Computed values

When a neutral B atom on Al's site in H-covered AlN(0001)-(2×2) surface with N adatoms (1.00 nm² cell) is calculated with ωB97M-V//r²SCAN+rVV10 (remark: r2SCAN+rVV10 missed its lab check), the ΔE_seg, 5th atomic layer → covered outermost-layer site (< 0 if favourable) is -0.92 eV.
We ran r²SCAN on GaAs (space group F-43m) doped with Y to 1.4×10²¹ cm⁻³ (6.25% substitution of Ga) (periodic array of neutral dopants, at the undoped r2SCAN lattice, site symmetry -43m) (remark: not checked against measurements) and found that its ⟨dNN⟩ around Y is 2.706 angstrom, its shift of Y away from its nominal lattice site is 0.00 angstrom and its average first-nearest-neighbor (1NN) distance at the host site prior to substitution is 2.454 angstrom.